Simulation summary

With hybrid DFT (HSE06), we obtain for an O vacancy near the interface of Si4O5N2 on Si(001) (0.6 Å into the amorphous Si4O5N2 from interface 1, at a site bonded to 2 Si) (remark: one site in one model; shallow levels aren't counted) a charge state of lowest formation energy over the whole Si band gap of 0.00 e. With a collision-limit estimate on r2SCAN-D4//PBE0-D3(BJ), we obtain for the gas-phase reaction Ti(NEtMe)(OMe)3 → Ti(NEtMe)(OMe)2 + OMe (remark: not checked against measurements) an upper bound on log10(k∞/s⁻¹) at 200 °C of -25.2, an upper bound on log10(k∞/s⁻¹) at 300 °C of -17.5 and an upper bound on log10(k∞/s⁻¹) at 400 °C of -12.1. With DFT (r2SCAN), we obtain for interstitial Si in C (Fd-3m) (in the lowest form on its migration path) (remark: this method missed its lab check) an algebraically smallest eigenvalue of P_ij, the elastic dipole tensor, in the 0 charge state (positive if the crystal expands) of 36.4 eV, a second-largest principal component of the elastic dipole tensor for charge state 0 (positive if the defect expands the lattice) of 41.7 eV and a P_1 in the 0 charge state (elastic dipole principal values ordered P_1 ≥ P_2 ≥ P_3, positive for dilatation of the crystal) of 87.1 eV. With DFT (r2SCAN), we obtain for Cu at the Mo(110)/TiN(111) coincidence interface with Ti-terminated TiN (one solute per 0.98 nm² of interface, lattice-matched at 14:13 surface cells with a 0.8° twist, mismatch strain of 0.2% and -2.7% taken up by TiN) (remark: not checked against measurements; an idealized interface, with no sites tried inside the TiN) an E_seg,FS (solute, bulk Mo substitutional site to TiN fracture surface, negative if bound) of -0.81 eV. Calculations on the reaction Si-H + NH3 → Si-NH2 + H2 of one molecule with one Si-H bond in amorphous SiCN:H with a hydrogen content of 39 at.% (simulation cell Si₃₆N₂₂C₂₈H₅₄) (one 1.49 Å bond chosen for a low-energy saddle point, first coordination shell 1 H + 1 N + 2 C around the attacked Si and 1 Si around the leaving H) with r2SCAN on r2SCAN+rVV10 geometries (remark: the same calculation in r2SCAN+rVV10 missed its lab check on reaction energies; the glass is a bond-switching model) yield a reaction energy E_rxn (w.r.t. the isolated molecule and bare glass, by-product outgassed, negative if downhill) of -0.48 eV. Calculations on a vacancy on the gallium sublattice paired with the hydrogen interstitial in zinc-blende gallium monoarsenide (F4̄3m) (charge 0, spin 1, about Cs symmetry, nucleus: Ga with 4 As at 2.45 to 2.47 Å, 2.45 Å from the atom with the most spin, mean of 2 alike) with DD-PBE0 on HSE06 geometries (remark: the ground state is unsure) yield a Voronoi atomic spin population ρ of 0.020 electrons. With rev-vdW-DF2, we obtain for the band of the umbrella of SiH3 bonded to Ge (one mode per cell) at the reacting site before the step SiH3* → SiH* + H2(g) (at two bonded surface atoms (Ge-SiH3 and Ge-H)) on otherwise H-covered Ge(110) (1.4 nm² cell) (remark: not checked against measurements) an out-of-plane IR intensity per cell of 100 km/mol. Calculations on an ordered monolayer of the thiol C10H5F17S (R-SH → RS* + H*, R = 1H,1H,2H,2H-perfluorodecyl, H* on a surface anion) on bare α-Al2O3(0001) (3.41 molecules per nm², 2 per cell) with rev-vdW-DF2 yield a number of gauche defects in the tails of 1 per cell, an average number of molecule–surface bonds of 1.5 per molecule, a mean S_ads–Al_surf bond length of 2.22 Å and a F(molecule)–Al(surface) bond length of 1.96 Å. With optB88-vdW//rev-vdW-DF2, we obtain for Ir(C₂H₄)(CO)₃* → Ir(CO)₃* + C₂H₄* on Ir(111) (remark: this method puts whole depositions too far uphill; a ligand is bound by another atom than usual) a reaction energy E_rxn, non-interacting separate adsorbates of -0.07 eV. Calculations on a single In atom adsorbed on a suspended 2H-MoS₂ monolayer with dielectric-dependent range-separated hybrid r2SCAN (remark: depends on the cell's size; such values missed their lab check) yield a (+1/0) CTL above the VBM of 1.98 eV, a (+1/0) CTL below the CBM of 0.77 eV and a CTL (+1/0) w.r.t. vacuum of -4.68 eV. Calculations on adsorbed Ir cluster of size n = 5 on Rh(111) (energetically preferred 3D or upright adsorption geometry) with DFT (PBEsol) yield a min. d(Ir–Ir), intracluster of 2.50 Å, a minimum distance to surface Rh atoms of 2.49 Å, a Q_Bader of the cluster of -0.09 e, a net Hirshfeld spin moment of the cluster of 0.0 Bohr magnetons and an E_adh, frozen free-cluster reference (positive = bound) of 13.25 eV. Calculations on an O atom (in C5H6F3O2; bonded to C, and to Si of the surface; accepting an H bond from O) of reacted trifluoroacetylacetone (enol) (turned into C5H6F3O2 (with H from the slab, on Si)) on Si(100)-(2×1), with one H on each dimer atom (coverage 0.85 per nm²) with PBEsol ΔSCF on r2SCAN+rVV10 geometries (remark: its lab check passed, but had no case like this; other products may be lower) yield a binding energy E_b of the oxygen 1s level with respect to the vacuum level of the surface without adsorbates (calibrated to one measured line) of 536.89 eV. With DFT (PBEsol), we obtain for tetragonal-phase HfO₂ with space group P42/nmc (coherent with the (011) plane of the polar phase at +2% biaxial strain, in its own most stable orientation) (remark: the same calculation in r2SCAN+rVV10 missed its lab check; the tetragonal cell is distorted, and is tetragonal only on average) a ΔE relative to the polar Pca2_1 film of 67.9 meV per formula unit. Calculations on F⁻ production by DEA to gas-phase C₆F₁₂O with CF₃CFC(O)CF(CF₃)₂ as the neutral fragment (parent molecule: perfluoro(2-methyl-3-pentanone)) with r2SCAN-D4//ωB97X-D3(BJ) (remark: not checked against measurements) yield a thermochemical threshold E_th(0 K) of 1.03 eV. Calculations on dissociation of adsorbed SiI₃OH into SiI₂OH* and I* on Si-terminated t-WSi₂(112) (tetragonal) with optB88-vdW//rev-vdW-DF2 (remark: not checked against measurements) yield a reaction energy E_rxn, non-interacting separate adsorbates of -1.56 eV. With DFT (r2SCAN), we obtain for an O vacancy holding one H in amorphous Ga-Zn oxide (Ga:Zn = 1:5) (charge +1, with H bonded to Zn at 1.63 Å, Zn at 1.85 Å, and 2.93 Å from the nearest O) (remark: a learned potential made the glass; this method's wavenumbers just missed their lab check) a highest-frequency H vibrational mode (harmonic) of 1478 cm⁻¹ and a Bader charge of the hydrogen atom of -0.43 e.